Calculated properties

Formula & Space group & Case & Method & Remark & Substitutional energy [eV] \\
\hline
BaZnGe3 & I4mm & Au substituting for Zn, 1 in 5 & PBEsol & - & -0.72 \\
MgScNiCu & F-43m & Hf substituting for Sc, 1 in 8 & r2SCAN & - & 0.04 \\
Pt₃Ag & P6̄m2 & Ag-site Au (Au(Ag)), sublattice concentration 1/9 & PET-OMAD-S (machine-learned potential) & - & 0.06 \\
Mg₂SiO₄ & Fd3̄m & Si-site Te (Te(Si)), sublattice concentration 1/8 & r2SCAN & - & 7.57 \\
wurtz-stannite Ag₂CdGeS₄ & - & Cd-site Bi (Bi(Cd)), sublattice concentration 1/4 & HSE06 & - & 2.18 \\
MgPb₃Sn₂Te₆ & P1̄ & Te-site Bi (Bi(Te)) (next to 3 Pb and 3 Sn), sublattice concentration 1/18 & LDA & doubtful: it includes the strain energy of another functional's geometry & 1.14 \\
Pd5AuAl6 & P2/m & Ag substituting for Pd (site 2 of 3), 1 in 20 & r2SCAN+SOC & doubtful: it includes the strain energy of another functional's geometry & 1.73 \\
RuRhCoAl3 & P4mm & Zn substituting for Al (next to 4 Rh and 4 Ru), 1 in 12 & HSE06 & - & 1.85 \\
NiAs-type AlAs & P63/mmc & Cl substituting for As, 1 in 18 & PBEsol & - & -1.00 \\
MnFe₄B₂P & Fmmm & Mn-site Ni (Ni(Mn)), sublattice concentration 1/4 & PET-OMat-S (machine-learned potential) & - & 0.36 \\
Ba₂AgIn₇ & C222 & In-site Mg (Mg(In)) (site 1 of 5), sublattice concentration 1/21 & PBEsol & - & 0.11 \\
SrNi₂Zn₃ & P6/mmm & Ni-site Pd (Pd(Ni)), sublattice concentration 1/12 & r2SCAN & - & -0.91 \\
Pd2P & P31m & Zn substituting for Pd (11-fold site), 1 in 18 & r2SCAN & doubtful: this method may have relaxed the cell to another structure than the given one & 0.77 \\
TiS₂ & I4₁/amd & S-site C (C(S)), sublattice concentration 1/16 & vdW-DF2 & - & 4.24 \\
NbFeNi₂ & I4/mmm & Nb-site Ta (Ta(Nb)), sublattice concentration 1/9 & r2SCAN+rVV10 & doubtful: it includes the strain energy of another functional's geometry & -0.19 \\
Sr2Zn2As3 & C2/m & Al substituting for Zn (site 1 of 2), 1 in 12 & N12 & doubtful: it includes the strain energy of another functional's geometry & 0.15 \\
Cs₂CaCd₂Te₄ & P1̄ & Cs-site Sr (Sr(Cs)), sublattice concentration 1/8 & r2SCAN & doubtful & 0.74 \\
W & Pm3̄n & substitutional Sn dopant (Sn(W)) (14-fold site), sublattice concentration 1/32 & PET-OMAD-S (machine-learned potential) & - & 1.95 \\
BeCd4Te5 & I-4 & Tl substituting for Cd, 1 in 12 & r2SCAN & - & 1.28 \\
Ag2Ga2STe3 & C2 & Sb substituting for Te (site 1 of 2), 1 in 12 & LDA & doubtful: it includes the strain energy of another functional's geometry & 1.01 \\
Hf4CuP & P4/mcc & Ni substituting for Cu, 1 in 4 & HSE06 & - & -0.55 \\
V2IrCoGe2 & Pm & Nb substituting for V (site 2 of 8), 1 in 16 & PBEsol & - & -0.18 \\
BaPdAg₂Ga₄ & R3̄m & Pd-site Ni (Ni(Pd)), sublattice concentration 1/4 & r2SCAN & - & 0.75 \\
fluorite-type PtIn₂ & - & In-site Pd (Pd(In)), sublattice concentration 1/16 & BLYP & doubtful: it includes the strain energy of another functional's geometry & 0.10 \\
ZnInGa₃ & P1 & Zn-site Ag (Ag(Zn)), sublattice concentration 1/5 & HSE06 & doubtful: it includes the strain energy of another functional's geometry & -0.11 \\
BaSrHfNbO₆ & F4̄3m & O-site N (N(O)), sublattice concentration 1/24 & PBEsol & - & 2.63 \\
AuGa & Pnma & Au-site Pt (Pt(Au)), sublattice concentration 1/16 & PBEsol & - & -0.95 \\
antiferrodistortive SrTiO₃ & - & Ti-site Ba (Ba(Ti)), sublattice concentration 1/8 & PBEsol & - & 10.04 \\
In₃Cu₂Co₂Sb₃ & P3m1 & Co-site Ru (Ru(Co)) (next to 1 Cu, 1 In and 6 Sb), sublattice concentration 1/6 & PBEsol & - & 0.03 \\
TiRhAs & Pnma & Ti-site Sc (Sc(Ti)), sublattice concentration 1/8 & r2SCAN+rVV10 & doubtful: it includes the strain energy of another functional's geometry & -0.67 \\
tetragonal perovskite PbTiO₃ & - & Pb-site Sn (Sn(Pb)), sublattice concentration 1/8 & MACE-MPA-0+D3(BJ) (machine-learned potential) & - & -0.01 \\
Ba₂AuAg₃Sn₄ & P4̄m2 & Au-site In (In(Au)), sublattice concentration 1/4 & r2SCAN & - & 0.08 \\